Formula; System; Method; Remark; Activation energy from the adsorbed state [eV]; Relative TS energy (separated reactants = 0) [eV]; Transition-state energy relative to the adsorbed products [eV]
α-cristobalite SiO2(101) surface with 4.9 single silanols/nm²; "etch step (*O)3Ge(OH) + HF(g) → (*O)3GeF + H2O(g) (HF replacing OH; Ge in place of the reacting Si atom), 1.63 nm² supercell"; RPBE//r2SCAN+rVV10; r2SCAN+rVV10 missed its lab check on barriers; 1.04; 0.66; 1.25
Si(110) with a single hydrogen atom chemisorbed on each first-layer silicon atom; etch step (*Si)(*SiH)2SiH + H2O(g) + H2O(g) → (*Si)(*SiH)2Si(OH) + H2(g) + H2O(g) (H2O replacing H, with a second H2O as the proton's relay), 1.25 nm² supercell; rev-vdW-DF2//r2SCAN+rVV10; r2SCAN+rVV10 missed its lab check on barriers; 1.31; 0.82; 1.73